DFT results

HISS gives a (100) slab of FePd$_{6}$Zn$_{5}$ (No. 12) (19.6 Å thick layer) a net magnetization of 0.32 μB/atom.
r²SCAN+rVV10 gives a $\mathrm{As_{Cd}}^{0}$ center in As$_{4}$BeCdGe$_{2}$ (No. 82) (relative to the pure elements, supercell of 32 atoms) (remark: doubtful: it includes the strain energy of another functional's geometry) an E$_{f}$ of 2.27 eV.
r2SCAN gives In2AlPSbAs (Pm) a V/N of 27.7 Å^3/atom.
vdW-DF2 predicts that a $\mathrm{Ga_{Sn}}$ center (next to 8 In and 4 Sn) in In$_{4}$Sn$_{5}$ (No. 139) (substitution level 1/15) (remark: doubtful: it includes the strain energy of another functional's geometry) has an energy of substitution of 0.00 eV.